1. Zr3S5Te [P3m1, #156], uniaxial strain ∥ [11-20]: +3%, transverse dimensions constant: HSE06+D3(BJ) density of states within about 0.2 eV of the Fermi level 0.139 states/eV per atom, energy relative to the unstrained cell 8.200 meV/atom, uniaxial stress, positive in tension 3.752 GPa
2. CuZrGe [I4/mmm]: PBEsol bulk modulus 146 GPa